Calculated properties

compound & system & theory & remark & ¹⁷O NMR quadrupolar coupling parameter C_Q [MHz] & ηQ \\
\hline
a-InGaZnO₄ cooled at a rate of 270 × 10¹² K/s & O atom (bonded to 2 In and 2 Zn at 2.06 to 2.21 Å), defect-free quenched configuration #6 & r2SCAN & such values missed their lab check; a learned potential made the glass & 4.62 & 0.76 \\